First-principles data

## amorphous Ga<sub>2</sub>O<sub>3</sub>, Ga atom (bonded to 5 O; 2.45 Å from the defect) at interstitial H (charge -1; as a hydroxyl; nearest metals Ga at 2.4 Å, Ga at 2.5 Å, Ga at 2.7 Å, Ga at 2.7 Å and Ga at 2.8 Å)
DFT (r2SCAN) results
remark: such values missed their lab check; a learned potential made the glass; metals trap two of the electrons
⁷¹Ga C_Q: -10.2 MHz
EFG tensor asymmetry: 0.79